DFT results

Within DFT-PBEsol, Al3Ge4La4Pt (C2, monoclinic) is found to have a formation energy of -0.82 eV per atom.
Within DFT-r2SCAN, MgMnO2Se2Sr2 (Cm, monoclinic) is found to have a formation energy of -2.24 eV per atom.
Ag2PbTe4Zn (I-42m, tetragonal) (pressurized to 1 GPa) was studied in DFT-PBEsol, where its density of states within about 0.2 eV of the Fermi level equals 0.339 states/eV per atom.
C3Hf4N (P4/mmm, tetragonal) was studied in DFT-r2SCAN, where its formation energy equals -1.38 eV per atom.
HfMoN2 (P-6m2, hexagonal) was studied in DFT-r2SCAN, where its lattice constant a equals 3.619 Å, its lattice constant c equals 4.441 Å, its density equals 9.970 g/cm³, its mean distance to the nearest neighbour equals 2.090 Å and its mean distance from Mo to its 5 nearest neighbours equals 2.142 Å.
Within DFT-r2SCAN, BaLa3N3O3Sr2 (Cm, monoclinic) is found to have a mean electronic relative permittivity of 5.569 and a long-wavelength refractive index (mean over directions) of 2.360.
Within DFT-HSE06, AgBeO4V (I-4, tetragonal) is found to have a mean electron effective mass of 1.83 electron masses.
Within DFT-PBEsol, ordered Hg0.8Zn0.2S0.4Te0.6 (R3m, rhombohedral) (lattice fixed to that of Cd4ZnS2Te3) (remark: without LO-TO splitting) is found to have a highest zone-center phonon frequency of 269 cm⁻¹.